First-principles data

PaHSI (R3m) | r2SCAN+rVV10 | DOS(EF) (with SOC) 0.60 per eV per atom
KTc2O2F9 (P2/c) | r2SCAN+rVV10 | formation energy from the elements -2.4 eV atom⁻¹
Ba2AgGe (P2_1/m) | r²SCAN | ⟨ε2^inter⟩ (800–2500 nm) 16
MoRh2Al8 (Immm) | r²SCAN | electric field gradient Vzz at Mo -2.25 ×10²¹ V/m² | EFG asymmetry parameter η at the Mo site 0.68 | magnitude of CQ(Mo) 1.20 MHz | highest nuclear quadrupole resonance frequency of molybdenum 0.333 MHz | electric field gradient Vzz at Rh -6.34 ×10²¹ V/m² | EFG asymmetry parameter η at the Rh site 0.93
SrEu2Ti2O7 (I4/mmm) | r²SCAN | formation energy from the elements -3.4 eV atom⁻¹
La2Au2Al3 (C2/m) | r²SCAN | Al 3p electron count per atom (filled states) 2.2 | aluminum 3p band centre (filled states only, Fermi level at zero) -2.78 eV
MnCu4Au (F-43m) | r²SCAN | magnitude of the Mn spin magnetic moment with spin-orbit coupling 4.22 Bohr magnetons
TaRh2Cu (P4/mmm) | r²SCAN | imaginary part of the interband dielectric function at 3 eV 34 | imaginary part of the interband dielectric function at 5 eV 10
La2Pd4As3Te (P-4m2) | r²SCAN | bare intraband plasma frequency ħω_p 3.87 eV | minimum unscreened ħω_p over polarizations 3.20 eV | lowest plasmon energy 14.06 eV | solar absorptance αs (opaque) 47 % | visible transmittance T_vis at a film thickness of 10 nm 32 % | hyperbolic bandwidth 0.00 eV
Tl3WBr8 (Cmc2_1) | r2SCAN+U+rVV10 | computed Eg 0.2 eV
KInGe2Cl8 (P-1) | r2SCAN+rVV10 | energy above the convex hull 47 meV per atom | atomisation energy per atom 3.17 eV atom⁻¹ | density 2.97 g/cm^3
C5H7N3O3 (P21/c) | r2SCAN+rVV10 shifted to the HSE06 gap | refractive index along the b axis at 589 nm 1.52 | principal refractive index at 589 nm (axis inclined 4° to c) 1.77 | refractive index nearly perpendicular to (100) at a wavelength of 589 nm 2.06